Calculated properties

| Formula | Space group | Functional | Remark | Formation energy from the elements [eV per atom] |
|---|---|---|---|---|
| rhombohedral Mg2Se4TeZn3 | R3m | optB88-vdW | doubtful: it includes the strain energy of another functional's geometry | -0.84 |
| hexagonal La2STe | P63/mmc | GGA-PBEsol | - | -1.93 |
| orthorhombic CuPt2Rh | Pmmm | r²SCAN | - | -0.08 |
| tetragonal Nb3Se4Ta5 | I4mm | BEEF-vdW | - | -0.48 |
| rhombohedral CSbTi6 | R-3 | MACE-MPA-0 (machine-learned potential) | - | -0.41 |
| hexagonal CInMoTi | P-6m2 | GGA-PBEsol | - | -0.48 |
| Cu2IrGa | P4/mmm | GGA-PBEsol | - | -0.20 |
| orthorhombic AsBi2SbY4 | Cmmm | GGA-PBEsol | - | -1.14 |
| tetragonal Au2InPd | P4/mmm | r²SCAN | - | -0.31 |
| tetragonal LiNa3O2 | P-4m2 | SevenNet-l3i5+D3(BJ) (machine-learned potential) | - | -1.42 |
| tetragonal Hf4N3 | I4/mmm | MS2 | doubtful: it includes the strain energy of another functional's geometry | -1.59 |
| tetragonal AlS2Tl | I-4m2 | WC | doubtful: it includes the strain energy of another functional's geometry | -0.82 |
| CsKRb2Li4Te4 | I4mm | r²SCAN+D4 | - | -1.24 |
| rhombohedral SSb2Zn | R3m | r²SCAN+D3(BJ) | - | -0.34 |
| triclinic Au2Br5I3Tl2 | P1 | r²SCAN+rVV10 | - | -0.62 |
| trigonal Ga5InP6 | P3m1 | OFR2 | doubtful: it includes the strain energy of another functional's geometry | -0.41 |
| rhombohedral HgPb4S5 | R-3m | MACE-MPA-0 (machine-learned potential) | - | -0.42 |
| trigonal MgTe4Zn3 | P3m1 | PET-OMat-S (machine-learned potential) | - | -0.56 |
| tetragonal PdPtScZn | I-4m2 | HSE | doubtful: it includes the strain energy of another functional's geometry | -1.06 |
| rhombohedral Al2BIn2N5 | R3m | r²SCAN | - | -0.55 |
| La2CuBiS5 | Ima2 | r²SCAN | - | -1.57 |
| rhombohedral GeLa3Si2Zn3 | R32 | r²SCAN+SOC | - | -0.74 |
| BiScO3 | R3c | TM | - | -2.49 |
| monoclinic As3Ba2In2PSr | Cm | GGA-PBEsol | - | -0.84 |
| rhombohedral Pb6SiSn3 | R3m | rev-vdW-DF2 | - | 0.26 |
| tetragonal InLa2NSr | P4/mmm | HSE | - | -0.84 |
| Sr2LaNbO6 | Fm-3m | r²SCAN | - | -3.15 |
| tetragonal PtV8 | I4/mmm | HSE | - | -0.26 |
| orthorhombic AuLaOS | Cmme | MACE-MPA-0 (machine-learned potential) | - | -2.07 |
| V4LiCuC2 | P-6m2 | HSE | doubtful: it includes the strain energy of another functional's geometry | -0.25 |
| Rb3TlCl4 | I4/mmm | r²SCAN | - | -1.97 |
| orthorhombic NbO4Ti | Cmmm | r²SCAN | - | -3.04 |